Formula  Case  Theory  Remark  Result
bare W(110)  MoO2Cl2 adsorbed on a full inhibitor layer of butanethiol (bound by BuSH → C4H9S* + ½ H2; 6.1 per nm²), 1.48 nm² cell  transition-state theory on r2SCAN+rVV10  not checked against measurements; it binds more strongly between the inhibitors; rates may be too high at low temperature; the adsorbed precursor is ionized, so this holds only at about one per cell; with estimated vibrations  Arrhenius activation energy of molecular desorption at 400 °C 0.60 eV; log10 of the pre-exponential for desorption of the adsorbed molecule without reaction, in s⁻¹, at 400 °C 16.4; decadic logarithm of the molecular desorption rate constant in s⁻¹ at 250 °C 10.6; decadic logarithm of the molecular desorption rate constant in s⁻¹ at 400 °C 11.9; decadic logarithm of the molecular desorption rate constant in s⁻¹ at 550 °C 12.7
amorphous HfO<sub>2</sub> surface bearing 6.7 OH groups per nm²  reaction O-H* + HfCl4 → O-HfCl3* + HCl at a full inhibitor layer of p-toluidine (bound by toluidine + OH* → C7H8N* + H2O; 4.2 per nm²), 1.19 nm² supercell  optB88-vdW//r2SCAN+rVV10  not checked against measurements; an unconfirmed saddle; one patch of a glass that a learned potential made; other bonds change too  transition-state level, with the zero of energy at the separated reactants 1.45 eV; energy barrier with respect to the adsorbed state 1.98 eV; change in transition-state energy on inhibition, inhibited minus uninhibited, most favourable site on each surface 2.94 eV
amorphous SiO2 with 4.1 OH per nm²  reaction O-H* + Ru(EtCp)2 → O-Ru(EtCp)* + EtCpH (Ru(EtCp)2 = bis(ethylcyclopentadienyl)ruthenium) at a full inhibitor layer of pivalic acid (bound by tBuCOOH + OH* → C5H9O2* + H2O; 2.8 per nm²), less one molecule per cell,, 1.45 nm² cell, gas at 10 Pa  transition-state theory on r2SCAN+rVV10  not checked against measurements; an unconfirmed saddle; one patch of a glass that a learned potential made; the slab has a lower form; with estimated vibrations  log10 of the probability of reaction per gas-surface collision at 250 °C -18.8
clean Cu(111) surface  reaction Ru(tmm)(CO)3 → Ru(CO)3* + tmm* (Ru(tmm)(CO)3 = tricarbonyl(trimethylenemethane)ruthenium) at a full inhibitor layer of octylphosphonic acid (bound by OctPO3H2 → PC8H18O3* + ½ H2; 5.4 per nm²), 10 Pa gas pressure, 1.48 nm² cell  transition-state theory on optB88-vdW//r2SCAN+rVV10  not checked against measurements; a structure isn't fully relaxed; a surface atom is drawn up, over an unknown barrier; from a constrained structure, not a true saddle; its electronic state is in doubt; the inhibitors move aside, over an unknown barrier; with estimated vibrations  Arrhenius E<sub>a</sub> of the reaction from the adsorbed state at 250 °C 4.32 eV; log10(k/s⁻¹) from the adsorbed state at 250 °C -28.4; log10 of the probability of reaction per gas-surface collision at 250 °C -42.8
bare Ru(0001)  reaction C8H18O3P* + H2O → OctPO3H2 + OH* at a full inhibitor layer of octylphosphonic acid (bound by OctPO3H2 → PC8H18O3* + ½ H2; 5.7 per nm²), 1.57 nm² cell  r2SCAN+rVV10  this method missed its lab check on layers' densities and losses; a higher saddle may lie on the way; includes a rearrangement of the surface; other bonds change too  energy barrier with respect to the adsorbed state 3.56 eV
TiN(100) (clean surface)  bis(acetylacetonato)dicarbonylruthenium adsorbed on a full inhibitor layer of butanethiol (bound by BuSH → C4H9S* + ½ H2; 5.6 per nm²), 1.78 nm² supercell  r2SCAN+rVV10  not checked against measurements; the reference layer relaxed to a lower form  energy change on adsorption of the intact molecule (negative if bound) -0.47 eV